Computed values

According to r²SCAN, Cu9O2 (#115) has an energy of formation of -0.17 eV per atom.

According to r²SCAN, a (2-10)-oriented surface of Ta35WN18 (#1) has a surface energy of 3.03 J/m².

According to r2SCAN, against HSE06's band edges, interstitial Cu in orthorhombic CaHfO3 (Pnma) has a defect's donor level, below the conduction-band bottom of 1.08 eV, a defect's acceptor level, above the valence-band top of 5.07 eV and a defect's deepest level, from the nearer band edge of 2.04 eV.

At the r²SCAN level, AuAl (Pnma) shows an energy of formation of -0.41 eV per atom. In the lab, AuAl (phase not stated) shows a formation enthalpy of -77.4 kJ/mol, or -0.401 eV/atom (assumed ordered).

According to PBEsol, Zr3Co5Si (P-3m1) has a density of 8.27 g/cm³, an energy above competing phases of 9 meV/atom and a states at Fermi level of 0.90 per eV per atom.

According to G0W0 from r2SCAN, KBaVO4 (Pnma) has a least direct gap by G0W0 from r2SCAN of 6.70 eV and an excess of the least direct gap over the band gap by G0W0 from r2SCAN of 0.03 eV.

At the r²SCAN level, Ca3Ag3Zn8 (#71) shows a net moment of 0.00 μB per atom.

According to r²SCAN, WCrGe (#139) has a bulk modulus of 168 GPa.

According to r2SCAN with independent particles and HSE06's gap, Be9Zn3As4Te6 (#21) (gap: HSE06, wavelength: 589, thickness: 500) has a spread of the onset of absorption between polarisations of 0.44 eV, an absorption coefficient at 589 nm of 1.33 per μm, a limiting solar efficiency of a film 500 nm thick of 16.3 % and an electronic permittivity by independent particles of 8.49.

According to r²SCAN, a (01-15)-oriented surface of Ti2Cu2P3 (#166) has a work function of 4.53 eV.

At the r²SCAN level, Zr2GeSiAsTe (#129) shows a density of 6.73 g/cm³, an energy above competing phases of 55 meV/atom, a cohesive energy of 5.02 eV/atom and a states at Fermi level of 0.29 per eV per atom.

At the r²SCAN level, Zr3CoAl5 (#164) shows a net moment of 0.00 μB per atom.

At the r2SCAN+rVV10 level, Ta8Mo4AsSe23 (Cm) shows a density of 7.97 g/cm³, an energy above competing phases of 26 meV/atom and a states at Fermi level of 0.26 per eV per atom.

According to r²SCAN, a (111)-oriented surface of Ca3ScAlSiS8 (#11) (remark: may be polar) has a surface energy of 0.70 J/m².

At the r2SCAN+rVV10 level, AlSCl7 (Pc) shows a net moment of 0.00 μB per atom.

At the r2SCAN+U level, MnTiO4 (P-421m) shows a density of 4.68 g/cm³ and an energy above competing phases of 22 meV/atom.

At the r2SCAN+rVV10 level, Rb(HNO3)6(NO3) (#146) (non-spin-polarized) shows a volume of 11.8 Å³ per atom.

At the r2SCANh level, Be15PtSe16 (#12) shows a density of 3.95 g/cm³ and an energy above competing phases of 492 meV/atom.

At the r²SCAN level, KTa12N16 (#164) shows an energy of formation of -0.93 eV per atom.

At the r²SCAN level, KWO3F (P21/m) shows a density of 5.02 g/cm³, an energy above competing phases of 13 meV/atom and a cohesive energy of 5.59 eV/atom.

According to r²SCAN, LaMgBePN4 (#144) has a shear modulus of 101 GPa and a Young's modulus of 252 GPa.

At the r2SCAN+rVV10 level, a (211)-oriented surface of RuSbI (#198) (remark: may be polar) shows a surface energy of 1.11 J/m².

According to r²SCAN, a (01-11)-oriented surface of CaAl2SiN4 (#152) (remark: may be polar) has a surface energy of 2.47 J/m².

At the r²SCAN level, CaCu3Al2 (P6/mmm) shows a density of 4.92 g/cm³, an energy above competing phases of 6 meV/atom, a cohesive energy of 3.80 eV/atom and a states at Fermi level of 0.45 per eV per atom.

At the PBEsol level, BaBiO3 (barium bismuthate) (#2) shows a calculated band gap of 0.00 eV.

At the r2SCAN+rVV10 level, InPO4 (P21/c) shows a net moment of 0.00 μB per atom.

According to derived from HSE06, and from the study of doping limits (r2SCAN, against HSE06's band edges), MgGa3GeP5 (#122) has a span between the two doping limits of 0.36 eV.

At the r2SCAN+rVV10 level, Y2Se3 (Pnma) shows a density of 5.65 g/cm³, an energy above competing phases of 15 meV/atom and a cohesive energy of 5.53 eV/atom. When Y2Se3 (Fddd) is measured, the density is 5.13 g/cm³.

At the r²SCAN level, Zr6RuSb2 (I4/mmm) shows a volume of 22.8 Å³ per atom.

At the r²SCAN level, ScHf2NbC3N (#51) shows a density of 9.52 g/cm³, an energy above competing phases of 27 meV/atom, a cohesive energy of 7.60 eV/atom and a states at Fermi level of 0.19 per eV per atom.

According to r²SCAN, Co4Si (#2) has a bulk modulus of 214 GPa.

According to r2SCAN+rVV10, MgCO3 (magnesium carbonate) (#155) has a calculated band gap of 5.68 eV.